Computed values

According to PBE, a scandium substitutional on lanthanum (site 2 of 2) in bixbyite La2O3 (1 of 16 replaced) has a substitution energy of 0.54 eV. According to SevenNet-l3i5 (machine-learned potential), an aluminum substitutional on tin (next to 6 Se) in monoclinic Pb4 S2 Se5 Sn3 (#5) (1 of 6 replaced) has a substitution energy of -0.25 eV.